DFT results

Crystal, Symmetry, Functional, Result
rhombohedral YRu3Si7, R-3c, r2SCAN, "plasma frequency 2.09 eV; vF,rms 2.34 ×10⁵ m/s; bulk resistivity × electron mean free path 30.1 ×10⁻¹⁶ Ω m²; lowest Drude plasma frequency 2.06 eV; maximum plasma frequency 2.10 eV; ρ × λ (best axis) 29.2 ×10⁻¹⁶ Ω m²"
orthorhombic Sr5Sn2Te2, Cmce, r2SCAN+rVV10, mean Sr Bader volume 21.9 Å³; mean Sn Bader volume 50.3 Å³; mean Te Bader volume 54.0 Å³